First-principles data

Cs3PmTm2S6 (space group C2/m, no. 12) by r2SCAN+rVV10 => mean Bader basin volume (Cs) 34.8 Å³, mean Bader basin volume (Pm) 18.5 Å³, mean Bader basin volume (Tm) 14.7 Å³, mean Bader basin volume (S) 31.7 Å³
Hf2ZrFe (space group Cmcm, no. 63) by r²SCAN => mean Bader basin volume (Hf) 19.5 Å³, mean Bader basin volume (Zr) 18.5 Å³, mean Bader basin volume (Fe) 21.2 Å³
Y2V4Zn3N3 (space group C2/c) by r²SCAN => mean Bader basin volume (Y) 14.1 Å³, mean Bader basin volume (V) 10.7 Å³, mean Bader basin volume (Zn) 19.3 Å³, mean Bader basin volume (N) 11.1 Å³
C16H12N2S (space group P-1, no. 2) by r2SCAN+rVV10 => mean Bader basin volume (C) 10.3 Å³, mean Bader basin volume (H) 6.7 Å³, mean Bader basin volume (N) 19.1 Å³, mean Bader basin volume (S) 24.9 Å³